DFT results

Li3Ag8 (No. 12) by PET-OMAD-S (machine-learned potential) -> enthalpy of formation -0.14 eV atom⁻¹
La8Bi2As3PTe2 (C2/m) by PBEsol -> enthalpy of formation -1.47 eV atom⁻¹
Ba2MgAu (No. 123) by r2SCAN -> enthalpy of formation -0.39 eV atom⁻¹
GeSi7C7Sn (No. 160) by PET-OMAD-S (machine-learned potential) -> enthalpy of formation 0.08 eV atom⁻¹
Mg3Zn3Se4O2 (R32) by SCAN -> enthalpy of formation -1.07 eV atom⁻¹
Sr2Ni2As2N (No. 12) by r2SCAN+rVV10 -> enthalpy of formation -0.79 eV atom⁻¹
LaPt4CuAlGa (No. 10) by PBEsol -> enthalpy of formation -0.78 eV atom⁻¹
IrWO5 (No. 38) by HSE06 -> enthalpy of formation -1.30 eV atom⁻¹
Sn6CuAg5 (R-3) by AM05 (remark: doubtful: it includes the strain energy of another functional's geometry) -> enthalpy of formation 0.01 eV atom⁻¹
CuAg3Si2Se6 (No. 1) by r2SCAN -> enthalpy of formation -0.30 eV atom⁻¹
Ca3MgMo4O16 (C2) by PBEsol -> enthalpy of formation -2.52 eV atom⁻¹
HfPdCuSi2 (No. 119) by r2SCAN -> enthalpy of formation -0.60 eV atom⁻¹
BaLa2SnO6 (No. 14) by SevenNet-0 (machine-learned potential) -> enthalpy of formation -2.77 eV atom⁻¹
Sr4P2ClBr (P2/m) by r2SCAN -> enthalpy of formation -1.90 eV atom⁻¹
Mg2Y2Cu (No. 72) by HSE06 (remark: doubtful: it includes the strain energy of another functional's geometry) -> enthalpy of formation -0.12 eV atom⁻¹
Ti2CrZn (P4/mmm) by r2SCAN -> enthalpy of formation -0.08 eV atom⁻¹